compound & space group & system & theory & density of states within about 0.2 eV of the Fermi level [states/eV per atom] \\
\hline
Ta3Mo5(100) surface & No. 107 & 11.2 Å thick film & r2SCAN+SOC & 0.681 \\